First-principles data

At the SOGGA11 level, LaYSe3 in No. 43 shows a volume of 33.5 Å³ per atom.